Simulation summary

We ran HSE06 hybrid DFT on a neutral rubidium-site vacancy in monoclinic RbKAuSb (P2₁/m) (relative to the pure elements, supercell of 32 atoms) (remark: doubtful: it includes the strain energy of another functional's geometry) and found that its defect formation energy is 1.51 eV.